Calculated properties

[r²SCAN] zinc-blende InP (F-43m), O on P's site next to interstitial H, charge +2, atom: In with 1 O at 2.29 Å and 3 P at 2.53 to 2.56 Å, 2.3 Å from the defect: Bader charge of In (ground state) = 0.96 e, change in the Bader charge of In (from the perfect crystal) = 0.14 e
[r²SCAN] cubic In2O3, N–F complex (N_O–F_O), charge 0, atom: In with 4 O at 2.11 to 2.26 Å, 1 N at 2.12 Å and 1 F at 2.53 Å, 2.1 Å from the defect: Bader charge of In (ground state) = 1.84 e, change in the Bader charge of In (from the perfect crystal) = -0.09 e
[r²SCAN] ZnGaInO4 (P2/m, #10), vacancy–Li complex (V_O–Li_Zn), Ga and Zn ordered in rows, charge +1, on the O site with 1 Zn at 1.98 Å and 3 In at 2.15 to 2.17 Å, atom: In with 5 O at 2.10 to 2.21 Å, 2.4 Å from the defect: Bader charge of In (ground state) = 1.87 e, change in the Bader charge of In (from the perfect crystal) = -0.07 e